Computed values

When a neutral V<sub>Ni</sub> center (site 3 of 5) in PtNi<sub>5</sub>GeSi<sub>5</sub> (space group No. 6) (24-atom cell, from the pure elements) is calculated with HSE06 hybrid DFT (remark: doubtful: it includes the strain energy of another functional's geometry), the formation energy is 1.90 eV. When a neutral V<sub>In</sub> center in PdAu<sub>3</sub>Cu<sub>2</sub>In<sub>3</sub> (space group No. 189) (27-atom cell, from the pure elements) is calculated with PET-MAD-S 1.6 (machine-learned potential), the formation energy is 1.02 eV. We ran HSE06 hybrid DFT on a neutral Pt<sub>Ir</sub> center in Ir<sub>2</sub>RhPt (space group No. 123) (32-atom cell, from the pure elements) (remark: doubtful: it includes the strain energy of another functional's geometry) and found that its formation energy is -0.23 eV. When a neutral V<sub>Ag</sub> center in CaAgZnSi<sub>2</sub> (space group No. 119) (25-atom cell, from the pure elements) is calculated with DFT (PBEsol), the formation energy is 1.01 eV.